crystal; case; method; remark; zero-point energy contribution to the sublimation enthalpy [kJ mol⁻¹]
BiBr3(cr); molecular solid, P21/c, 4 f.u. per primitive cell; rev-vdW-DF2; "this method missed its lab check on differences between like compounds; the crystal's bond lengths may be wrong, to judge by measurements"; -1.6
sublimation 1/2 Al2(C7H13N2)2(Me)4(s) → AlC9H19N2(g) (C7H13N2 has SMILES CC(C)[N-]C1=NCCC1); molecular solid, P21/c, 2 f.u. per primitive cell; rev-vdW-DF2; this method missed its lab check on differences between like compounds; -8.9
solid Hf(C5H5)2(CH3Se)2 (CH3Se has SMILES C[Se-]); molecular P41212 phase with a 4-formula-unit primitive cell; rev-vdW-DF2; this method missed its lab check on differences between like compounds; -2.0
solid Al(C5H7O3)3 (C5H7O3 has SMILES COC(=O)C=C(C)[O-]); molecular solid, P-1, 2 f.u. per primitive cell; rev-vdW-DF2; this method missed its lab check on differences between like compounds; -5.9